[r2SCAN ΔSCF on r2SCAN+rVV10 geometries] p(2×1)-O/Mo(110) (0.5 ML, threefold hollow), C atom (in C9H17HfN2; bonded to H, 2 C and Hf; one of 5 alike) of reacted HfCp(NMe2)3 (split into C9H17HfN2 (on Mo and O) and C2H6N (on Mo)), at a coverage of 0.89/nm² (remark: its lab check passed, but had no case like this; other products may be lower): E_B(C 1s) (E_F = 0, calibrated to one experimental line) = 284.80 eV
[PBEsol on rescaled r2SCAN geometries] NiSi2 in Fm-3m, free-standing 1.79 nm thick (100) film, 13 atomic layers, both faces Si-terminated (remark: not checked against measurements): energy per atom relative to the bulk crystal at 0 K (excess atoms referenced to diamond-structure Si) = 0.136 eV per atom, surface energy per nominal area at 0 K (excess atoms referenced to diamond-cubic Si) = 1.50 J/m^2
[harmonic transition-state theory on optB88-vdW//rev-vdW-DF2] the reaction MoOCl2* → MoOCl* + Cl* on Si-terminated hexagonal MoSi2(10-11) (remark: the same calculation in rev-vdW-DF2 missed its lab check on barriers): log10 of the rate constant of the forward reaction in s⁻¹ at 200 °C = 2.9, log10 of the rate constant of the forward reaction in s⁻¹ at 300 °C = 4.6, log10 of the rate constant of the forward reaction in s⁻¹ at 400 °C = 5.9, log10 of the reverse reaction rate per site in s⁻¹ at unit coverages and 300 °C = 4.5
[LC-ωPBE-D3(BJ)/SMD//B3LYP-D4 with no outer waters] aqueous conversion of [Co(NH3)6]²⁺ (octahedral, quartet) to [Co(NH3)6]²⁺ (octahedral, doublet) (remark: not checked against measurements): standard Gibbs energy change at 25 °C = 27.6 kJ mol⁻¹